Simulation summary

Task: estimate the DFT-PBEsol result for Li2Sb2O3Te3 (space group R3).
Answer: V/N 20.6 A^3/atom